* CaZrO3 in Pbam: r2SCAN conduction-band effective mass along a 0.51 m0, electron effective mass along the b axis 0.62 m0, me*[001] 2.6 m0
* CsRbHfO3 in C2/c: r2SCAN electron effective mass along the b axis 0.39 m0, effective electron mass at 16° to the a direction 0.46 m0, me* at 16° from the ab-plane normal 0.48 m0
* FrNa5P2 in Immm: r2SCAN+rVV10 conduction-band effective mass along a 0.13 m0, me*[001] 0.13 m0, electron effective mass along the b axis 0.14 m0
* Ba2VO2F5 in P-1: r2SCAN effective mass of electrons at an angle of 13° to the crystallographic b axis 27 m0
* Be4Te3Se in P-4m2: r2SCAN in-plane (ab) electron effective mass 0.29 m0, me*[001] 1.3 m0
* Ca3TcO6 in R-3: r2SCAN in-plane (ab) electron effective mass 2.9 m0, me*[001] 4.8 m0
* Pb2(CO3)Cl2 in P4/mbm: r2SCAN in-plane (ab) electron effective mass 0.55 m0, me*[001] 0.61 m0
* C16H12ClFO3S in P-1: r2SCAN+rVV10 me* at 12° from [10−1] 9.3 m0, me* at 9° from the (010) plane normal 12 m0, me* at 4° from [101] 27 m0
* Cs2SiH4F2 in C2/m: r2SCAN me* at 13° from the ab-plane normal 0.64 m0, electron effective mass along the b axis 0.65 m0, effective electron mass at 13° to the a direction 0.98 m0
* cinnabar-type HgSe: r2SCAN+rVV10 in-plane (ab) electron effective mass 0.65 m0, me*[001] 0.32 m0; vs experimental value: HgSe (F-43m): electron mass = 0.03 m_e (density-of-states); HgSe (zinc blende, F-43m): electron mass = 0.03 m_e
* TbDyI6 in C2: r2SCAN+rVV10 electron effective mass along the b axis 0.58 m0, me* at 10° from [101] 0.72 m0, me* at 10° from [10−1] 1.5 m0
* Cs2Mn(SeO4)2·6H2O in P21/c: r2SCAN+U me* at 2° from [10−1] 0.58 m0, me* at 24° from [101] 0.60 m0, electron effective mass along the b axis 0.62 m0